Simulation summary

We ran HSEsol on a neutral Ca-on-Ni antisite defect (Ca_Ni) (site 2 of 4) in Ni8YCa3 in Cm, monoclinic (36-site supercell) and found that its density of states within about 0.4 eV of the Fermi level is 0.466 states/eV per atom. When Zn on the Si site (Zn_Si) (site 4 of 4) in W3NbSi8 in P4/mmm, tetragonal (substitution level 1/32) is calculated with PBEsol, the density of states within about 0.4 eV of the Fermi level is 0.224 states/eV per atom. When Rh3PtRu8 in C2, monoclinic (distant dopant pair) is calculated with HSE06, the density of states within about 0.4 eV of the Fermi level is 0.801 states/eV per atom. When Ta on the Y site (Ta_Y) in ScY3Ca4Te8 in R-3m, rhombohedral (substitution level 1/6) is calculated with r²SCAN+SOC, the density of states within about 0.4 eV of the Fermi level is 0.377 states/eV per atom. We ran HSE06 on Zr4N in Pm-3m, cubic and found that its density of states within about 0.4 eV of the Fermi level is 0.687 states/eV per atom. When a neutral Pd-on-Ni antisite in Pd3NiGe4 in Pm (32-atom cell) is calculated with HSE06, the density of states within about 0.4 eV of the Fermi level is 0.231 states/eV per atom. When CuTi3 in P4/mmm, tetragonal is calculated with vdW-DF-cx, the density of states within about 0.4 eV of the Fermi level is 1.041 states/eV per atom. We ran r²SCAN-L on Sb substituting for Si in Y5Si3 in P63/mcm (1 in 12) and found that its density of states within about 0.4 eV of the Fermi level is 0.615 states/eV per atom.